DFT results

Q: What does G0W0 from r2SCAN give for BaO4Sr (C2/m, No. 12) (start: r²SCAN)?
A: The smallest direct energy gap from single-shot GW with r²SCAN orbitals and eigenvalues is 5.78 eV and the energy of the minimum direct gap above E_g in r²SCAN-based G₀W₀ is 0.00 eV.

Task: estimate the HSE06 result for Sr11Pb4Ti10O35 (P1).
Answer: calculated E_gap with SO coupling 2.85 eV

Task: estimate the r2SCAN+rVV10 result for I2KNaSrTe (Ibam, No. 72).
Answer: electron band mass 0.60 m₀

Task: estimate the r²SCAN result for KSi8As3 (C2/m).
Answer: ρ 2.86 g/cm3 and cohesive energy per atom 4.06 eV atom⁻¹

Q: What does r²SCAN give for Cu3Ir2O24Pt3Ru4 (Immm, No. 71)?
A: The shear modulus μ is 89 GPa and the elastic modulus (E) is 238 GPa.

Q: What does r2SCAN+rVV10 give for CF2 (Pnma, No. 62)?
A: The ρ is 2.72 g/cm3, the ΔE vs. competing phases is 191 meV/atom and the cohesive energy per atom is 4.67 eV atom⁻¹.

Task: estimate the LDA against the same mixture relaxed again result for C8Hf4MgNb6Sn4 (P2/m, No. 10) (compare: mixture).
Answer: LDA decomposition energy (compound minus competing-phase mixture) 15 meV/atom

Task: estimate the r²SCAN result for a B3Li3O12Te2(110) slab (Ia-3d, No. 230).
Answer: γ_surf 1.4 J/m^2

Q: What does r2SCAN+rVV10 give for Hg5K16Te8 (P4/mmm, No. 123)?
A: The formation energy per atom is -1.0 eV atom⁻¹.

Q: What does HSE06 give for CsDySSe (P6_3mc, No. 186) (remark: 4f levels left out)?
A: The calculated lowest direct bandgap is 3.46 eV and the calculated E_gap with SO coupling is 2.61 eV.

Task: estimate the DD-r2SCANH with spin-orbit coupling result for AsCuSr3Te2 (P6_3/mmc, No. 194).
Answer: offset of the lowest direct gap above the band gap computed with DD-r²SCANH 0.02 eV

Task: estimate the r²SCAN result for an Ag3Hg2Sc(001) slab (P2_1/m, No. 11).
Answer: γ_surf 0.9 J/m^2

Task: estimate the r2SCAN+rVV10 result for CsGaIn2Te3Th3 (Immm, No. 71).
Answer: shear modulus μ 18 GPa and elastic modulus (E) 45 GPa

Q: What does the study of a defect (r2SCAN+rVV10, against HSE06's band edges, with one trapped carrier's self-interaction removed) give for a P-on-S substitution in RbS8Tm5 (C2/m, No. 12)?
A: The E_form (mid-gap Fermi level, growth conditions favoring the defect) is 1.35 eV.

Q: What does r²SCAN give for a Mn2Os3Si(101) slab (I4/mmm, No. 139)?
A: The work function φ is 4.5 eV.

Task: estimate the r2SCAN+rVV10 result for a RbS4Y3(0001) slab (R-3m, No. 166).
Answer: work function φ 2.1 eV

Task: estimate the r²SCAN result for O8TeWZr (P2, No. 3).
Answer: shear modulus μ 41 GPa and elastic modulus (E) 110 GPa

Q: What does r2SCAN+rVV10 give for Ba6Ga2O12Te (Fmmm, No. 69)?
A: The ρ is 6.51 g/cm3, the ΔE vs. competing phases is 22 meV/atom and the cohesive energy per atom is 5.28 eV atom⁻¹.

Q: What does r2SCAN+rVV10 give for AsFGeS3 (C2/m, No. 12)?
A: The ρ is 3.21 g/cm3, the ΔE vs. competing phases is 36 meV/atom and the cohesive energy per atom is 3.60 eV atom⁻¹.

Task: estimate the r²SCAN result for a MgO4Rb2Sn(100) slab (I-4, No. 82).
Answer: γ_surf 0.7 J/m^2

Task: estimate the r2SCAN+rVV10 result for Cd4MgO5 (I4/mmm, No. 139).
Answer: formation energy per atom -1.6 eV atom⁻¹

Task: estimate the the study of doping limits (r2SCAN+rVV10, against HSE06's band edges) result for Ca2SeTe (R-3m, No. 166).
Answer: Fermi-level limit for hole doping, measured upward from the top of the valence band -0.63 eV, n-type pinning energy below the CBM -1.18 eV and larger of the n-type and p-type doping limits -0.63 eV

Q: What does HSE06 give for BiGaO3 (I4/m, No. 87)?
A: The calculated lowest direct bandgap is 3.28 eV.

Q: What does r2SCAN+rVV10 give for LiBaMg3Te4I (P213)?
A: The formation energy per atom is -1.3 eV atom⁻¹.